Simulation summary

Q: What does optB88-vdW//rev-vdW-DF2 give for the reaction CH3CH2I* → CH3CHI* + H* on Mo(110) precovered with 2.3 (Cp) per nm² (1.75 nm² cell) (remark: the same calculation in rev-vdW-DF2 missed its lab check on clean surfaces' barriers; any barrier to entering the layer is left out; only an estimate, as no saddle converged; a reactant or product has no intact minimum; further bonds break past the saddle)?
A: The transition-state energy referenced to the vapor-phase reactant is -0.95 eV.

Task: estimate the r2SCAN+rVV10//rev-vdW-DF2 result for the reaction N2H4* → NH2NH* + H* on Ir(211) precovered with 12.8 F per nm² (1.09 nm² cell) (remark: the same calculation in rev-vdW-DF2 missed its lab check on clean surfaces' barriers; any barrier to entering the layer is left out).
Answer: transition-state energy referenced to the vapor-phase reactant -1.86 eV

Q: What does r2SCAN+rVV10//rev-vdW-DF2 give for the decomposition of MoO2Br2* to MoOBr2* + O* over silicon-terminated Mo3Si(110) with preadsorbed hydrogen (14.8 atoms/nm²) (lateral cell area: 1.35 nm²) (remark: the same calculation in rev-vdW-DF2 missed its lab check on clean surfaces' barriers; the barrier may be too high, as the path starts above the reactants' lowest state; the layer rearranges into a higher form than its reference, and a lower one may exist)?
A: The transition-state energy referenced to the vapor-phase reactant is -2.30 eV and the transition-state energy relative to that on the clean surface, both referenced to the gas phase is 0.50 eV.

Q: What does optB88-vdW//rev-vdW-DF2 give for SiH3Cl* → SiH2Cl* + H* on Si-terminated C54-TiSi2(111) with preadsorbed CH3CH(CH3)O at 4.4 nm⁻² (lateral cell area: 1.36 nm²) (remark: the same calculation in rev-vdW-DF2 missed its lab check on clean surfaces' barriers; the layer has a lower arrangement that the search missed; the surface itself rearranges; counts from the reactant's rearranged layer; the top may be too high, as its layer is in a higher form than the reactant's; the search may have missed a lower arrangement of the layer; any barrier to entering the layer is left out)?
A: The transition-state energy referenced to the vapor-phase reactant is 0.32 eV.

Task: estimate the r2SCAN+rVV10//rev-vdW-DF2 result for HBr* → Br* + H* on Si-terminated tetragonal WSi2(112) with 6.4 Br/nm² precoverage (lateral cell area: 1.24 nm²) (remark: the same calculation in rev-vdW-DF2 missed its lab check on clean surfaces' barriers; the layer has a lower arrangement that the search missed; the surface itself rearranges).
Answer: transition-state energy referenced to the vapor-phase reactant 0.27 eV and transition-state energy relative to that on the clean surface, both referenced to the gas phase 0.57 eV

Q: What does rev-vdW-DF2 give for the reaction Ru(EtCp)2* → Ru(cyclo[C(CHCH3)CHCHCHCH])(EtCp)* + H* on Ru(0001) precovered with 3.8 CO per nm² (lateral cell area: 1.59 nm²) (remark: this method missed its lab check on clean surfaces' barriers; any barrier to entering the layer is left out)?
A: The transition-state energy referenced to the vapor-phase reactant is -1.35 eV.

Q: What does r2SCAN+rVV10//rev-vdW-DF2 give for the reaction Rh(EtCp)(cod)* → Rh(cod)* + (EtCp)* on Rh(111) precovered with 5.7 NH per nm² (1.57 nm² cell, cod: 1,5-cyclooctadiene) (remark: the same calculation in rev-vdW-DF2 missed its lab check on clean surfaces' barriers; any barrier to entering the layer is left out; the saddle is mainly another motion than the bond's breaking; the slab's lower magnetic state isn't used)?
A: The transition-state energy referenced to the vapor-phase reactant is -0.18 eV.

Q: What does optB88-vdW//rev-vdW-DF2 give for the reaction RuCl2(CO)3* → RuCl2(CO)2* + CO* on Ru/Si-terminated CsCl-type RuSi(110) precovered with 5.1 Cl per nm² (lateral cell area: 0.97 nm²) (remark: the same calculation in rev-vdW-DF2 missed its lab check on clean surfaces' barriers; the saddle has no imaginary mode on a rigid slab; the layer rearranges into a higher form than its reference, and a lower one may exist)?
A: The transition-state energy referenced to the vapor-phase reactant is -1.55 eV and the transition-state energy relative to that on the clean surface, both referenced to the gas phase is 1.10 eV.

Task: estimate the RPBE//rev-vdW-DF2 result for the reaction SiH3N(CH3)2* → N(CH3)2* + SiH3* on Si-terminated TaSi2(10-12) precovered with 7.9 Br per nm² (1.53 nm² cell) (remark: the layer has a lower arrangement that the search missed; the saddle has no imaginary mode on a rigid slab; the surface itself rearranges; the layer rearranges into a higher form than its reference, and a lower one may exist; may include a further rebuilding of the surface; a lower path, on which other bonds change too, may exist).
Answer: transition-state energy referenced to the vapor-phase reactant 5.15 eV

Task: estimate the RPBE//rev-vdW-DF2 result for Al(CH3)2Cl* dissociation to Al(CH3)2* + Cl* on the (110) face of Al-terminated Al3Ti carrying 3.6 CH3CH(CH3)O per nm² (lateral cell area: 1.4 nm²) (remark: the saddle has no imaginary mode on a rigid slab; the layer rearranges into a higher form than its reference, and a lower one may exist; any barrier to entering the layer is left out).
Answer: transition-state energy referenced to the vapor-phase reactant 1.37 eV